Computed values

In$_6$SnBi$_4$ (P$\bar{6}$m2) was studied in r2SCAN+rVV10, where its states at Fermi level with spin-orbit coupling equals 0.46 per eV per atom.

Within DFT-r2SCAN, PdSnTe (P2$_1$3) is found to have a states at Fermi level with spin-orbit coupling of 0.25 per eV per atom.

Au6GaAl (I4/mmm) was studied in DFT-r2SCAN, where its states at Fermi level with spin-orbit coupling equals 0.35 per eV per atom.

Au$_3$GeBi (Imma) was studied in DFT-r2SCAN, where its states at Fermi level with spin-orbit coupling equals 0.34 per eV per atom.

Within DFT-r2SCAN, W$_3$CrB$_4$ (Amm2) is found to have a states at Fermi level with spin-orbit coupling of 0.40 per eV per atom and a cohesive energy with spin-orbit coupling of 6.76 eV/atom.

Au$_8$In$_2$Ga (Immm) was studied in DFT-r2SCAN, where its states at Fermi level with spin-orbit coupling equals 0.28 per eV per atom.

AlB2-type thorium disilicide was studied in DFT-r2SCAN, where its states at Fermi level with spin-orbit coupling equals 0.44 per eV per atom.

Within DFT-r2SCAN, Ca$_3$AuGa$_3$ (C2/m) is found to have a states at Fermi level with spin-orbit coupling of 0.67 per eV per atom.

Within DFT-r2SCAN, Sc$_2$Pt$_9$Ge (P4/mmm) is found to have a states at Fermi level with spin-orbit coupling of 0.55 per eV per atom.

Ni$_9$CuSn$_2$ (P4/mmm) was studied in DFT-r2SCAN, where its states at Fermi level with spin-orbit coupling equals 0.85 per eV per atom.

KPb$_2$MnBr$_8$ (P2/m) was studied in r2SCAN+U+rVV10, where its states at Fermi level with spin-orbit coupling equals 0.33 per eV per atom.

MgRh$_2$Sn$_2$ (P4/mbm) was studied in DFT-r2SCAN, where its states at Fermi level with spin-orbit coupling equals 0.23 per eV per atom.

LaRhPt$_4$ (Cmmm) was studied in DFT-r2SCAN, where its states at Fermi level with spin-orbit coupling equals 0.53 per eV per atom and its cohesive energy with spin-orbit coupling equals 5.69 eV/atom.

Within DFT-r2SCAN, Hf$_2$ZrCo (Cmcm) is found to have a states at Fermi level with spin-orbit coupling of 1.10 per eV per atom and a cohesive energy with spin-orbit coupling of 5.72 eV/atom.

Within DFT-r2SCAN, La$_2$TiPd$_3$Sn$_4$ (P$\bar{4}$m2) is found to have a states at Fermi level with spin-orbit coupling of 0.42 per eV per atom.

Within r2SCAN+rVV10, GdYAsI$_2$ (P3m1) is found to have a states at Fermi level with spin-orbit coupling of 0.26 per eV per atom.

Within DFT-r2SCAN, Ta$_3$Ga$_2$ (P4/mbm) is found to have a states at Fermi level with spin-orbit coupling of 0.31 per eV per atom.

La$_4$SbAsSe$_2$ (P2/m) was studied in r2SCAN+rVV10, where its states at Fermi level with spin-orbit coupling equals 0.40 per eV per atom.

Hf$_2$TiAg (P4/mmm) was studied in DFT-r2SCAN, where its states at Fermi level with spin-orbit coupling equals 0.80 per eV per atom.

Within DFT-r2SCAN, Sr$_2$Pt$_3$AgIn$_4$ (P$\bar{4}$m2) is found to have a states at Fermi level with spin-orbit coupling of 0.49 per eV per atom.

BaCoIrGe2 (I-4m2) was studied in DFT-r2SCAN, where its states at Fermi level with spin-orbit coupling equals 0.26 per eV per atom.

Remeika phase Ca$_3$Rh$_4$Sn$_{13}$ was studied in DFT-r2SCAN, where its states at Fermi level with spin-orbit coupling equals 0.48 per eV per atom.

Hf2FeSi2 (C2/m) was studied in DFT-r2SCAN, where its states at Fermi level with spin-orbit coupling equals 0.45 per eV per atom and its cohesive energy with spin-orbit coupling equals 5.94 eV/atom.

Within DFT-r2SCAN, Ni$_6$SbTe$_2$ (I4mm) is found to have a states at Fermi level with spin-orbit coupling of 0.63 per eV per atom.